At the WC level, the (11-20) surface plane of GeSi₅C₂ in P3m1 (t_film = 5.0 Å) (remark: doubtful: it includes the strain energy of another functional's geometry) shows an E_surf of 1.01 J/m^2.
At the r2SCAN level, the (1 0 1) surface plane of Mg₅Au₃ in I4/mcm (t_film = 11.9 Å) shows an E_surf of 0.96 J/m^2.
At the HSE06 level, the (100) surface of SrPdIn4 in P21/m (13.2 Å film) (remark: doubtful: it includes the strain energy of another functional's geometry) shows an E_surf of 0.77 J/m^2.
At the r2SCAN level, the (10-11) surface plane of Ca₃Sn in P6₃/mmc (t_film = 8.2 Å) shows an E_surf of 0.86 J/m^2.
According to MACE-MPA-0 (machine-learned potential), the (10-11) surface plane of CdPbO₃ in R-3 (t_film = 9.3 Å) has an E_surf of 0.90 J/m^2.
At the PET-MAD-S 1.6 (machine-learned potential) level, the (1 1 0) surface plane of Ag₂CuIn₄ in C2/m (t_film = 4.1 Å) shows an E_surf of 0.79 J/m^2.
At the r2SCAN level, the (0 0 1) surface plane of BaPdSn in P2₁3 (t_film = 7.1 Å) (remark: doubtful: it includes the strain energy of another functional's geometry) shows an E_surf of 0.77 J/m^2.
According to PET-MAD-S 1.6 (machine-learned potential), the (1 1 0) surface plane of Mg₃Y₂ in P4/mmm (t_film = 7.9 Å) has an E_surf of 0.93 J/m^2.
According to LDA, the (0 1 0) surface plane of Ga₂AlB₂As₅ in Cm (t_film = 5.6 Å) (remark: doubtful: it includes the strain energy of another functional's geometry) has an E_surf of 0.96 J/m^2.
According to PBEsol, the (11-20) surface plane of Ta₂NbWC₂ in P3m1 (t_film = 6.2 Å) has an E_surf of 3.76 J/m^2.
According to HSE06, the (0 0 1) surface plane of Mg₄CuIn in C2/c (t_film = 9.9 Å) (remark: doubtful: it includes the strain energy of another functional's geometry) has an E_surf of 0.83 J/m^2.
According to vdW-DF2, the (110) surface of FePt4Pd in P4/mmm (7.7 Å film) (remark: doubtful: it includes the strain energy of another functional's geometry) has an E_surf of 1.35 J/m^2.
According to optB88-vdW, the (010) surface of LiSnBr3 in P21/m (4.3 Å film) (remark: doubtful: it includes the strain energy of another functional's geometry) has an E_surf of 0.20 J/m^2.
According to HSE06, the (1 0 0) surface plane of TiRh₂Sn in I4/mmm (t_film = 6.1 Å) (remark: doubtful: it includes the strain energy of another functional's geometry) has an E_surf of 2.16 J/m^2.
At the r2SCAN level, the (11-20) surface of LaAgSeTe in R-3m (9.5 Å film) shows an E_surf of 0.44 J/m^2.
At the HSE06 level, the (1 0 0) surface plane of TaNi₂Al₅ in I4/mmm (t_film = 5.9 Å) (remark: doubtful: it includes the strain energy of another functional's geometry) shows an E_surf of 1.88 J/m^2.
According to r2SCAN, the (1 0 0) surface plane of BaYb₂NiO₅ in Immm (t_film = 3.7 Å) (remark: doubtful: the cell isn't fully relaxed) has an E_surf of 1.28 J/m^2.
According to PBEsol, the (110) surface of ScPd5Zn4 in P4/mmm (4.5 Å film) has an E_surf of 1.30 J/m^2.
According to HSEsol, the (1 0 0) surface plane of ScNiCu in Cmcm (t_film = 5.9 Å) (remark: doubtful: it includes the strain energy of another functional's geometry) has an E_surf of 1.73 J/m^2.
According to LDA, the (110) surface of HfPdZn2 in F-43m (8.9 Å film) (remark: doubtful: it includes the strain energy of another functional's geometry) has an E_surf of 1.82 J/m^2.
At the HSE06 level, the (100) surface of Fe3S in I-4 (8.9 Å film) (remark: doubtful: it includes the strain energy of another functional's geometry) shows an E_surf of 0.33 J/m^2.
According to EAM (force field), the (0 1 0) surface plane of Pd₅Au in C2/m (t_film = 12.4 Å) has an E_surf of 1.67 J/m^2.
According to HSE06, the (1 0 0) surface plane of Ti₂IrGe₂ in C2/m (t_film = 8.7 Å) (remark: doubtful: it includes the strain energy of another functional's geometry) has an E_surf of 1.86 J/m^2.
At the HSE12s level, the (1 1 0) surface plane of RuCo₂Ni₂Al₅ in P4mm (t_film = 8.2 Å) (remark: doubtful: it includes the strain energy of another functional's geometry) shows an E_surf of 1.86 J/m^2.